Computed values

compound & space group & method & remark & result \\
\hline
hcp Cd & P6₃/mmc, no. 194 & PBEsol & doubtful: it relaxed to a cell whose proportions differ from the given one's by over 8% & softest optical mode frequency at q = 0 (negative if unstable) 41.55 cm^-1 \\
FeCoCd & P6₃/mmc, no. 194 & TM & - & net magnetic moment μ 1.38 Bohr magnetons per atom \\